With HSE06, we obtain for a Li_i-N_O pair in monoclinic HfO2 (most favourable atomic arrangement for each defect charge) (remark: the pair may not be bound; not checked against measurements) a triple donor level (3+/2+) above Ev of 1.40 eV, a pressure coefficient of ε(+3/+2) − EV of -2 meV/GPa and a ∂(E_CBM − ε(+3/+2))/∂P of 2 meV/GPa.
Calculations on the reaction Sc(CH3NC(CH3)NCH2)(Me-amd)* → Sc(Me-amd)* + CH3NC(CH3)NCH2* on Sc/Si-terminated ScSi(010) (axes c < a < b) (Me-amd: N,N'-dimethylacetamidinate) with rev-vdW-DF2 (remark: this method puts whole depositions too far uphill; the program warned about an electronic state) yield a reaction energy at infinite separation of the adsorbed species of 1.68 eV.
With r²SCAN with HSE06 band edges, we obtain for interstitial Ru in tetragonal PbTiO3 (P4mm) (in the growth that favours it most, with chemical potentials relative to the elements of 0 eV for Ru) (remark: a lower state may be missing; not checked against measurements) a defect formation energy of the +3 charge state for EF at the valence band edge of -0.79 eV, a defect formation energy of the +2 charge state for EF at the valence band edge of 0.15 eV, a defect formation energy of the +1 charge state for EF at the valence band edge of 1.41 eV, a defect formation energy of the 0 charge state for EF at the valence band edge of 2.98 eV and a defect formation enthalpy with the Fermi energy at midgap of 2.94 eV.
With RPBE//rev-vdW-DF2, we obtain for SiH2I* → SiH2* + I* on the Si-terminated CoSi2(111) surface a barrier height from the adsorbed reactant to the transition state of 0.11 eV.
Calculations on gaseous CH3I (name: iodomethane) with r²SCAN-D4//ωB97X-D3(BJ) (remark: not checked against measurements) yield an AEA (anion consists of loosely bound fragments) of 0.89 eV and a VDE (anion optimizes to a loose complex of fragments) of 3.12 eV.
With HSE06 on r²SCAN geometries, we obtain for a Ga atom (bonded to 4 O; 3.24 Å from the defect) at interstitial H (charge +1; as a hydroxyl; nearest metals Zn at 2.6 Å, In at 2.7 Å, In at 2.8 Å, Ga at 3.2 Å and Ga at 3.2 Å) in a-InGaZnO4 (low density, 5.53 g/cc) (remark: such values missed their lab check; a learned potential made the glass; includes a lasting rearrangement of the glass) a C_Q (e²qQ/h) of ⁷¹Ga of 20.5 MHz.
Calculations on 2-atom zinc cluster on the (111) surface of silicon, each top Si atom capped by one H (lowest-energy 2D structure, lying flat) with r²SCAN+rVV10 yield a shortest intracluster Zn–Zn distance of 2.85 angstrom, a minimum distance to surface H atoms of 2.72 angstrom, a total Bader charge of the cluster of 0.07 e, a Σm_Hirshfeld over the cluster atoms (spin only) of 0.0 μB and a cluster–substrate binding energy excluding the relaxation of the detached cluster (positive = bound) of 0.28 eV.
Calculations on Br⁻ formation from gas-phase LuBr by electron attachment with loss of atomic Lu with ωB97M-V//ωB97X-D3(BJ) (remark: not checked against measurements; includes a large, rough spin-orbit shift; an atom's spin-orbit lowering may be too small) yield a 0 K thermochemical limit for the reaction of 1.62 eV.
With HSE06 on r²SCAN+rVV10 geometries, we obtain for polar o-HfO2 co-doped on the cation sublattice with Y (3.12%) and Nb (3.12%) (stress-free cell, one SQS of composition Hf30YNbO64, uniform +P to -P reversal, polar ↔ spacer layers) (remark: not checked against measurements; may be too low, as this method's own top may lie elsewhere; another path to the same state is lower) a polarisation switching barrier of 41.7 meV per formula unit.
Calculations on a V_P center in GaP (gallium phosphide) (charge +2, spin 1/2, about C3v symmetry, nucleus: P with 4 Ga at 2.31 to 2.39 Å, 2.31 Å from the atom with the most spin, mean of 3 alike) with DD-PBE0 on HSE06 geometries (remark: this charge is never the stable one; the isotropic part lacks core polarization) yield an A_iso(³¹P) of 0.87 MHz and an anisotropic part of the ³¹P hyperfine tensor, (A∥ − a_iso)/2 of 5.20 MHz.
Calculations on a surface Zr atom (bonded to 6 O, and to F of the adsorbate; 1.3 Å below the adsorbate-free surface's top heavy atom) beside reacted HF (split into F (on Zr) and H (on O)) on clean monoclinic ZrO2(-111) slab (coverage = 0.75/nm2) with r²SCAN ΔSCF on r²SCAN+rVV10 geometries (remark: its lab check passed, but had no case like this; other products may be lower; less sure for a transition metal in a compound) yield a XPS chemical shift of Zr 3d5/2 from the substrate component of 0.14 eV, a Zr 3d5/2 XPS shift due to initial-state effects, measured from the substrate's own peak of -0.03 eV and a core-hole screening contribution to the Zr 3d5/2 BE shift relative to the substrate signal of 0.17 eV.
Calculations on a C atom (in C2F3O2; bonded to 3 F and C) of reacted CF3COOH (split into C2F3O2 (on Si) and H (on N)) on amorphous Si3N4 surface with 4.3 NH2 and 4.3 NH groups per nm² (coverage = 0.86/nm2) with PBEsol ΔSCF on r²SCAN+rVV10 geometries (remark: not checked against measurements; one small patch, and a learned potential made the glass; the surface is metastable, as it has a lower form; other products may be lower; less sure, as electrons probably drifted into a level that the hole pulls down) yield a C 1s XPS chemical shift referenced to the C atom bonded to C and 3 F in the free CF3COOH molecule of -1.98 eV.
With r²SCAN + spin-orbit coupling + Boltzmann transport with a constant mean free path, we obtain for Nb5Si3B (P63/mcm, No. 193) (crystal structure from r2SCAN) (remark: not checked against measurements) a Δρ⊥/ρ0 (orbital, averaged over three axes, Bλ = 100 T·nm) of 4.2 %, a Δρ⊥/ρ0 (orbital, averaged over three axes, Bλ = 1000 T·nm) of 84 %, an orbital Δρ/ρ (B ∥ I, three-axis average, Bℓ = 100 T nm) of 1.8 % and an orbital Δρ/ρ (B ∥ I, three-axis average, Bℓ = 1000 T nm) of 26 %.
With r²SCAN+rVV10, we obtain for tetragonal Hf0.25Zr0.75O2 in P42/nmc with non-compensating O vacancies at 6.25% of the O sites (unstressed, disorder represented by a single Zr24Hf8O60 quasirandom cell) (remark: not checked against measurements) an isotropic aggregate bulk modulus, (KV + KR)/2 of 195 GPa and a Hill average of the shear modulus, μH of 69 GPa.
With r²SCAN+rVV10, we obtain for wurtzite GaN alloyed with Zn and Zr at 16.7% and 16.7% of the cation sites, respectively (unstressed, disorder represented by a single Ga32Zn8Zr8N48 quasirandom cell) (remark: not checked against measurements) an ε⊥(0) relative to c at fixed strain of 11.31 and a clamped static relative permittivity along the c axis of 14.94.
With RPBE on r²SCAN geometries, we obtain for a Ni_N center in Nb2N (niobium nitride) (P-31m, No. 162) (lowest-energy inequivalent site, rich limits bounded by the elemental phases or spontaneous vacancy formation, competing compounds not considered) (remark: not checked against measurements) a defect formation energy of dissolved Ni, Nb-rich chemical potentials, bulk Ni reference of 2.25 eV and a defect formation energy of dissolved Ni, N-rich chemical potentials, bulk Ni reference of 4.69 eV.
Calculations on Gd-doped wurtzite AlN with Gd on 41.7% of cation sites (unstressed, disorder represented by a single Al28Gd20N48 quasirandom cell) with r2SCAN yield an ε⊥(0) relative to c at fixed strain of 11.87 and a clamped static relative permittivity along the c axis of 14.29.
With harmonic transition-state theory on r²SCAN+rVV10//rev-vdW-DF2, we obtain for the dissociation of adsorbed NH3 into adsorbed NH2 and H on O-precovered Ru(0001) (11.8 O atoms per nm²) (slab area 1.02 × 10⁻¹⁴ cm² per cell) (remark: the same calculation in rev-vdW-DF2 missed its lab check on clean surfaces' barriers) a lg(k_fwd/s⁻¹) at 200 °C of -5.9, a lg(k_fwd/s⁻¹) at 300 °C of -2.5, a lg(k_fwd/s⁻¹) at 400 °C of -0.1 and a log10 of the reverse rate coefficient in s⁻¹ per surface site at 300 °C, for unit coverages of the reacting species of 7.9.
With a collision-limit estimate on CCSD(T)//PBE0-D3(BJ) with Lindemann falloff, we obtain for the gas-phase reaction Al(CH3CH(CH2)CH3)2(CH3) → Al(CH3CH(CH2)CH3)2 + CH3 (remark: not checked against measurements) a log10(k_max / s⁻¹) at 300 °C in 100 Pa N2, with k_max an upper bound on the rate constant of -13.5.
With B2GP-PLYP-D3(BJ)//ωB97X-D3(BJ), we obtain for the gas-phase dissociative electron attachment e⁻ + Rh(acac)3 → Rh(acac)2⁻ + acac (acac: acetylacetonato) (remark: not checked against measurements) a 0 K thermochemical limit for the reaction of 1.45 eV.
Calculations on a F_i center in alpha-quartz SiO2 (P3221, No. 154) with DD-RSH-CAM (remark: a lower state may be missing; this method missed its lab check on levels) yield a zero-phonon line (ZPL) for electron capture at q = 0 of 6.49 eV, a reorganisation energy λ for electron capture by a centre of charge 0 of 2.52 eV, a mean phonon energy ħω for electron capture at q = 0 of 75 meV, a classical energy barrier to non-radiative electron capture by the defect in charge state 0 of 1.56 eV, a PL peak position for radiative electron capture by the 0 charge state of 3.96 eV and an emission FWHM at room temperature for electron capture in charge state 0 of 1.08 eV.
Calculations on HfO2, tetragonal, S.G. P42/nmc, N on 3.12% of anion sites, compensating O vacancies on 1.56% of O sites (constrained to polar-phase (111) (ε_biaxial = +2%), own most stable orientation, Hf32O61N2 per cell) with r²SCAN+rVV10 (remark: this method missed its lab check; the tetragonal cell is distorted, and is tetragonal only on average) yield a direction-averaged clamped-strain static permittivity of 26.6, a zero-frequency out-of-plane permittivity, strain-clamped, with the fourfold axis roughly 55° from the film normal of 24.6, a lowest principal low-frequency permittivity at constant strain, electronic plus ionic of 20.0, an intermediate principal value of the clamped static dielectric tensor of 29.0 and a maximum principal value of the clamped static dielectric tensor (constant strain) of 30.8.
Calculations on the Σ67 (972)[-111] symmetric tilt grain boundary in bcc Mo with r2SCAN (remark: not checked against measurements) yield a work of separation, W_sep of 4.38 J m-2.
With RPBE//r²SCAN+rVV10, we obtain for the reaction SiH4(g) → SiH3* + H* (dissociative adsorption; SiH3 goes to the Ga adatom and H to the Ga rest atom) at an adatom and the nearest rest atom (bare Ga and bare Ga) on clean GaN(0001)-(2×2) with Ga adatoms (slab model with a 1.05 nm² lateral cell) (remark: r2SCAN+rVV10 missed its lab check on barriers; other bonds change too) an energy barrier measured from the adsorbed state of 0.29 eV, a transition-state energy relative to the separated reactants of 0.40 eV and an overall barrier height, largest energy difference between any state and a later, higher one of 0.40 eV.
Calculations on the gas-phase reaction SiMe3(NHiPr) → SiMe3 + NHiPr with a collision-limit estimate on CCSD(T)//PBE0-D3(BJ) (remark: not checked against measurements) yield a maximum possible log10 k∞ at 200 °C, k∞ in s⁻¹ of -27.8, a maximum possible log10 k∞ at 300 °C, k∞ in s⁻¹ of -19.5 and a maximum possible log10 k∞ at 400 °C, k∞ in s⁻¹ of -13.6.
Calculations on the gas-phase dissociative ionization e⁻ + Mo(CO)4(NMe3) → Mo(CO)4 + NMe3⁺ + 2 e⁻ with ωB97M-V//ωB97X-D3(BJ) (remark: not checked against measurements) yield a 0 K thermochemical limit for the reaction of 9.11 eV.
Calculations on H2O adsorbed on a full inhibitor layer of butanethiol (bound by BuSH → C4H9* + S* + ½ H2; 2.7 per nm²) on clean W(110) (1.48 nm² periodic slab, gas held at 10 Pa) with transition-state theory on r²SCAN+rVV10 (remark: this method missed its lab check on layers' densities and losses; includes a rearrangement of the surface) yield a log10 of the equilibrium site occupancy (fraction of sites) by the intact molecule at 250 °C, neglecting reactions of -7.6.
With r²SCAN-D4//PBE0-D3(BJ), we obtain for the gas-phase reaction RhI3 + NH3 → RhI2(NH2) + HI (remark: not checked against measurements; a ground state's spin is unsure) a 298 K reaction enthalpy of 74.8 kJ mol⁻¹.
With harmonic transition-state theory on rev-vdW-DF2, we obtain for the reaction IrO(cod)* → IrO* + cod* on Ir(111) (cod: 1,5-cyclooctadiene) (remark: this method missed its lab check on barriers) a lg(k_fwd/s⁻¹) at 200 °C of -5.4, a lg(k_fwd/s⁻¹) at 300 °C of -1.9, a lg(k_fwd/s⁻¹) at 400 °C of 0.6 and a log10 of the reverse rate coefficient in s⁻¹ per surface site at 300 °C, for unit coverages of the reacting species of -1.5.
With r²SCAN + Boltzmann transport with a constant mean free path, we obtain for Mo6SbS8 (R-3) (r2SCAN structure) (remark: this method missed its lab check; a component's sign depends on the scattering that is assumed; so anisotropic that a polycrystal's value can lie far from the mean) a low-field ordinary Hall constant at 295 K for a field applied along the a direction (positive if hole-like) of 7.06 ×10⁻¹⁰ m³/C, a normal Hall coefficient at 295 K in a weak magnetic field parallel to c (negative for n-type conduction) of 9.71 ×10⁻¹⁰ m³/C and a direction-averaged ordinary low-field Hall coefficient RH at 295 K (negative for electrons) of 7.94 ×10⁻¹⁰ m³/C.
Calculations on glide on (111) with slip vector 1/6[11-2] in Cu (Fm-3m, No. 225) (next to a pre-existing ISF, as in twin formation) with r2SCAN yield a magnitude of the slip vector of 1.460 angstrom.
Calculations on one Pd atom on free-standing pristine monolayer GaS (where it lands, in a periodic sheet of 64 atoms) with HSE06+rVV10 on r²SCAN+rVV10 geometries yield a top filled electronic level, measured from the vacuum level on the side where the atom sits of -6.17 eV and a LUMO energy relative to the vacuum level on the atom's side of -3.51 eV.